First-principles data

| crystal | symmetry | case | functional | remark | result |
|---|---|---|---|---|---|
| triclinic CaGa2WTe6 | #1 | - | r2SCAN meta-GGA | - | volume 34.4 Å³ per atom |
| FeCoNi2B2 | P-42m | - | DFT (PBEsol) | - | E_form -0.33 eV/atom |
| trigonal BaFe8In4V2O24 | #164 | - | r²SCAN+U | - | largest site-resolved magnetic moment 3.87 Bohr magnetons; magnetization 0.00 T; energy change from FM to the most stable non-FM ordering -179 meV per magnetic atom |
| monoclinic NaTiVO5 | #14 | no spin | r2SCAN meta-GGA | - | calculated minimum direct band gap 2.94 eV |
| rhombohedral Sc2Sn3N4 | #166 | - | r²SCAN+rVV10 | - | magnetization M 0.00 μB/atom |
| orthorhombic HfNbNi2 | #59 | - | r2SCAN meta-GGA | - | calculated band gap 0.00 eV |
| monoclinic ZrNb2O7 | #15 | - | r²SCAN+rVV10 | - | magnetization M 0.00 μB/atom |
| tetragonal B2SeS2 | #122 | - | r²SCAN+rVV10 | - | calculated minimum direct band gap 2.90 eV |
| rhombohedral MgReF6 | #148 | - | r2SCAN meta-GGA | - | calculated density 5.13 g/cm^3; energy relative to competing phases -44 meV per atom; energy of cohesion 4.72 eV/atom |
| monoclinic Sr2MoO5 | #14 | - | r²SCAN+rVV10 | - | E_form -2.79 eV/atom |
| TeO | P21 | - | r²SCAN+rVV10 | - | volume 21.9 Å³ per atom |
| NiTiMoO6 | P-421m | - | r²SCAN+U | the magnetic order is undecided | largest site-resolved magnetic moment 1.66 Bohr magnetons; magnetization 0.24 T; energy change from FM to the most stable non-FM ordering 0.0 meV per magnetic atom |